Calculated properties

Q: What does DFT-HSE06 give for GaO3Si [I41/a]?
A: The theoretical min. direct gap is 4.44 eV.

Task: estimate the DFT-HSE06 result for TaVO4 [I41md].
Answer: theoretical min. direct gap 2.81 eV